PBE0-D3(BJ)//ωB97X-D3(BJ) gives gaseous Sn(SH)⁻ (triplet, anion of: (sulfanyl)tin) (remark: the singlet is spin-contaminated, so the true gap is probably about twice this) a triplet-to-singlet electronic energy change of 0.20 eV.
r2SCAN-D4//ωB97X-D3(BJ) gives gaseous Ti(NEt2)⁻ (triplet, anion of: (diethylamido)titanium) (remark: the singlet is spin-contaminated, so the true gap is probably about twice this) a triplet-to-singlet electronic energy change of 0.45 eV.
PBE0-D3(BJ)//ωB97X-D3(BJ) predicts that gaseous Mo(MeCp)2 (name: bis(methylcyclopentadienyl)molybdenum) (remark: the singlet is spin-contaminated, so the true gap is probably about twice this) has a triplet-to-singlet electronic energy change of 0.27 eV.
ωB97M-V//ωB97X-D3(BJ) predicts that gaseous Ta(SH) (name: (sulfanyl)tantalum) (remark: the singlet is spin-contaminated, so the true gap is probably about twice this; a ground state's spin is unsure) has a triplet-to-singlet electronic energy change of 0.31 eV.
r2SCAN-D4//ωB97X-D3(BJ) predicts that gaseous IrCp(PF3) (name: (cyclopentadienyl)(trifluorophosphine)iridium) (remark: the singlet is spin-contaminated, so the true gap may differ much; a ground state's spin is unsure) has a triplet-to-singlet electronic energy change of 0.13 eV.
ωB97M-V//ωB97X-D3(BJ) gives gaseous TiCl(NH3)⁻ (triplet, anion of: amminechlorotitanium) (remark: the singlet is spin-contaminated, so the true gap is probably about twice this; spin-contaminated) a triplet-to-singlet electronic energy change of 0.46 eV.
PBE0-D3(BJ)//ωB97X-D3(BJ) predicts that gaseous TaCl4⁻ (triplet, anion of: tantalum tetrachloride) (remark: the singlet is spin-contaminated, so the true gap may differ much; a ground state's spin is unsure) has a triplet-to-singlet electronic energy change of 0.15 eV.
r2SCAN-D4//ωB97X-D3(BJ) gives gaseous ZrF⁺ (triplet, cation of: zirconium monofluoride) (remark: the singlet is spin-contaminated, so the true gap is probably about twice this) a triplet-to-singlet electronic energy change of 0.21 eV.